DFT results

Calculations on Mn2IrCo2PtAl2 (P-4m2) with PBEsol+SOC yield a theoretical bandgap of 0.00 eV.
With PET-OMAD-S (machine-learned potential), we obtain for Ga4SSe5 (C2/m) a volume per atom of 21.1 A^3/atom.
Calculations on Rb2SrSn2S4 (C2/m) (biaxial ε∥ = -1%, (001) plane) with GW (G0W0@HSE06) yield a theoretical Eg (direct) of 2.007 eV.
Calculations on LiTaIrAl (F-43m) with PBEsol yield a hole conductivity effective mass (directional harmonic mean) of 0.271 m_e, a GH of 106.1 GPa, a Hill Young's modulus EH of 268.4 GPa, an elastic stiffness c11 of 278.6 GPa and an elastic stiffness c12 of 146.2 GPa.
Calculations on YSc2AlN4 (Cm) with PET-OMat-S (machine-learned potential) yield a volume per atom of 11.7 A^3/atom.
With r2SCAN0, we obtain for Sr2CaBr6 (C2/m) (ε_[001] = -1.5%, uniaxial) a theoretical bandgap of 6.48 eV.
With PBE0, we obtain for Zn2In2As2SeS (Pm) (shear strain of +3.38% between the [100] and [010] directions) an energy at which optical absorption first reaches 10 per micrometre of 3.200 eV, a R(589 nm) of 24.16 %, a refractive index at a wavelength of 589 nm of 2.929, an extinction coefficient κ (λ = 589 nm) of 0.104, a refractive index at a wavelength of 193 nm of 2.509 and an extinction coefficient κ (λ = 193 nm) of 2.519.
Calculations on Sc3GaSe3S3 (R3) with PBEsol yield a theoretical Eg (direct) of 1.341 eV.
Calculations on Sc3Ru2Ga (P4/mmm) with TM yield a volume per atom of 17.0 A^3/atom.
Calculations on Ru3Mo2C2N3 (R3m) (under 16 GPa pressure) with r²SCAN (remark: doubtful: the average over energy may be far from the value at the Fermi level itself, and can even change the other way) yield a DOS within ~0.2 eV of EF of 0.472 states/eV per atom.
Calculations on HfRh5 (Cmmm) with OFR2 yield a DOS within ~0.2 eV of EF of 1.124 states/eV per atom.
With HSE06, we obtain for Pt3Mn4 (R3) (at 5 GPa) (remark: not the ground state) a DOS within ~0.2 eV of EF of 0.409 states/eV per atom, a degree of spin polarisation around EF of -28.47 % and a largest atomic spin magnetic moment of 4.332 Bohr magnetons.
Calculations on AuCu2Al (P4/mmm) with r²SCAN yield a volume per atom of 13.7 A^3/atom.
Calculations on Mn7Ge (Fm-3m) with PBEsol (remark: doubtful) yield a volume per atom of 11.1 A^3/atom.
With PBEsol, we obtain for Pt2Ni9Ge (I4/mmm) (I4/mmm order with 67% unlike pairs) a formation enthalpy of -0.14 eV per atom.
With r²SCAN, we obtain for MgPd3Cu2 (P-3m1) (biaxial ε∥ = +1.5%, (10-10) plane) a R(589 nm) of 62.41 %, a refractive index at a wavelength of 589 nm of 2.308, an extinction coefficient κ (λ = 589 nm) of 3.690, a refractive index at a wavelength of 193 nm of 0.980 and an extinction coefficient κ (λ = 193 nm) of 1.445.
With PBEsol, we obtain for α-tin (shear strain of +3% between the [001] and [110] directions) a theoretical bandgap of 0.00 eV. In the lab, unstrained Sn (α, Fd-3m) shows a band gap of 0.0 eV (300 K).
Calculations on Hf4BP3 (Pm-3m) with HSE06 yield a DOS within ~0.2 eV of EF of 0.224 states/eV per atom.
Calculations on Ta3TiW2C3 (P3m1) with r²SCAN (remark: doubtful: the cell is unstable against strain in DFT) yield a GH of 116.8 GPa, a Hill Young's modulus EH of 306.3 GPa, an elastic stiffness c11 of 506.5 GPa, an elastic stiffness c12 of 148.2 GPa, an elastic stiffness c13 of 153.4 GPa and an elastic stiffness c33 of 512.6 GPa.
Calculations on CsGeO6Cl (P312) (ε_[11-20] = +1.6%, uniaxial) with r2SCAN0 yield a theoretical bandgap of 5.19 eV.
Calculations on AlBN2 (R3m) with QSGW yield a theoretical bandgap of 5.41 eV.
Calculations on Al2Ge2Te7 (C2/m) with PBEsol yield a D_calc of 5.611 g cm⁻³, an average nearest-neighbor distance of 2.725 Å, an a-axis lattice constant of 7.966 Å, a lattice parameter b of 11.91 Å, a unit-cell parameter c of 7.044 Å and a β angle of the conventional unit cell of 104.6 °.
With EAM (force field), we obtain for CoAu2Ni2 (I4mm) (remark: without LO-TO splitting) a maximum zone-center phonon frequency (no LO-TO splitting) of 241 cm⁻¹.
With PBEsol, we obtain for B4 magnesium sulfide (from an initial WZ structure) a theoretical Eg (direct) of 3.314 eV.